First-principles data

Calculations on L12 Ag3In (+1% uniaxial deformation along [111], cell otherwise fixed) with HISS yield a N(E) within ~0.2 eV of EF of 0.235 states/eV per atom and a mean Fermi velocity ⟨vF⟩ of 14.85 10⁵ m/s.
Calculations on Rb2CsTcO4 in I-4 with DFT (PBEsol) (remark: doubtful) yield a mean high-frequency relative permittivity of 3.483 and a long-wavelength refractive index n∞ averaged over polarisation directions of 1.866.
Calculations on CaBiSbF8 in Cm with r2SCAN+D3(BJ) (remark: doubtful) yield a conduction-band effective mass of 1.60 m_0.
With r2SCAN+D3(BJ), we obtain for As4Se3Te3 in Cm (-3% biaxial strain in the (100) plane) a cell volume per atom of 24.9 Å³/atom.
With DFT (r2SCAN), we obtain for trigonal ordered In0.5Ga0.5As in No. 156 a cell volume per atom of 25.6 Å³/atom.
With DFT (PBEsol), we obtain for orthorhombic ordered PbSe0.25Te0.75 in No. 65 (remark: without LO-TO splitting) a highest-frequency Γ mode without LO–TO splitting of 114 cm^-1.
With RS-DDH, we obtain for trigonal nickel perrhenate (NiRe2O8) in No. 164 a theoretical energy gap of 5.65 eV.
With DFT (PBEsol), we obtain for Tl3ClBr2 in P-3m1 an incompressibility of 22 GPa.
With hybrid DFT (HSE06), we obtain for orthorhombic TaNbMn in No. 74 (remark: doubtful; without LO-TO splitting) a highest-frequency Γ mode without LO–TO splitting of 353 cm^-1.
Calculations on BaMgSbH in P3m1 with r2SCAN+D3(BJ) yield a mean high-frequency relative permittivity of 7.780, a long-wavelength refractive index n∞ averaged over polarisation directions of 2.789 and a double refraction (ne − no) of -0.164.
Calculations on hexagonal GaSi5 in No. 187 with SevenNet-l3i5 (machine-learned potential) yield a cell volume per atom of 15.3 Å³/atom.
With AM05, we obtain for monoclinic strontium tungstate (SrWO4) in No. 13 a relative total energy (I41/a phase taken as zero) of 44.43 meV per atom.
With DFT (r2SCAN), we obtain for rhombohedral Li3TaSSe3 in No. 160 a density of 3.256 g/cm^3, a mean nearest-neighbor separation of 2.401 Å, a length of lattice vector a of 8.671 Å, a c lattice constant of 11.06 Å and an avg. NN distance at the Li site (4 neighbors) of 2.603 Å.
With DFT (PBEsol), we obtain for CaY2S3O in Cm a transverse wave speed cT in a polycrystalline solid of 3.281 km s⁻¹ and a Debye temperature (elastic) of 385.9 K.
With AM05, we obtain for orthorhombic Ga4PAsSb2 in No. 25 a cell volume per atom of 25.4 Å³/atom.
With vdW-DF-cx, we obtain for Nb3MoS8 in R3m (-1.5% biaxial strain in the (0001) plane) a N(E) within ~0.4 eV of EF of 0.646 states/eV per atom.
Calculations on rhombohedral Li4NF in No. 166 with DFT (r2SCAN) yield a cell volume per atom of 9.8 Å³/atom.
Calculations on MgZn2O3 in P3m1 (+2% biaxial strain in the (0001) plane) with optB88-vdW yield a cell volume per atom of 12.5 Å³/atom.
With hybrid DFT (HSE06), we obtain for hexagonal LaPdSi in No. 187 (uniaxial strain ∥ [1-100]: +2.4%) (remark: without LO-TO splitting) a highest-frequency Γ mode without LO–TO splitting of 293 cm^-1.
With LDA+U, we obtain for hexagonal nickel carbodiimide (NiCN2) in No. 187 (at a pressure of 4 GPa) a largest local magnetic moment (spin contribution) of 1.509 μB.
Calculations on monoclinic In2Sc3P4N in No. 8 with DFT (r2SCAN) yield an enthalpy of formation of -0.94 eV/atom.
Calculations on Li2MgZnN2 in R3m with DFT (PBEsol) yield a long-wavelength refractive index n∞ averaged over polarisation directions of 2.435.
Calculations on rhombohedral ScTlTe2 in No. 166 with DFT (PBEsol) yield a highest Γ-point phonon frequency of the simulation cell of 234.3 cm^-1.
With PBEsol+DMFT, we obtain for tetragonal HfMnRu2 in No. 123 (constrained to the NbMnRu2 lattice) a largest long-lived d-shell local moment in the paramagnetic state of 3.394 μB and a largest instantaneous d-shell magnetic moment of 3.609 μB.
Calculations on rhombohedral VRuCoSi3 in No. 160 (at a pressure of 12 GPa) with hybrid DFT (HSE06) yield a theoretical energy gap of 0.00 eV.
Calculations on orthorhombic TiWSi2 in No. 31 with DFT (r2SCAN) yield a room-temperature resistivity of 69.8 μΩ·cm.
With DFT (r2SCAN), we obtain for tetragonal Tl2CaGeS4 in No. 121 a conduction-band effective mass of 0.53 m_0.
Calculations on cubic K2PdH6 in No. 225 with DFT (PBEsol) yield an incompressibility of 17 GPa.
Calculations on tetragonal Ga2SbSe4 in No. 87 (constrained to the Ga2SbS4 lattice) with DFT (r2SCAN) yield a mean nearest-neighbor separation of 2.471 Å and an avg. NN distance at the Se site (2 neighbors) of 2.403 Å.
With rVV10, we obtain for cubic Ba2ZrSnO6 in No. 225 a cell volume per atom of 14.9 Å³/atom.
Calculations on W4MoC5 in Amm2 with DFT (PBEsol) yield a N(E) within ~0.2 eV of EF of 0.160 states/eV per atom, a Voigt–Reuss–Hill shear modulus of 289.1 GPa, a VRH-averaged elastic modulus E of 699.4 GPa, an isotropic Poisson ratio (VRH) of 0.210, a longitudinal acoustic velocity (polycrystalline average) of 7.386 km s⁻¹ and a transverse wave speed cT in a polycrystalline solid of 4.477 km s⁻¹.
Calculations on CaPtSn2Si in I4mm with MS1 yield an enthalpy of formation of -0.54 eV/atom.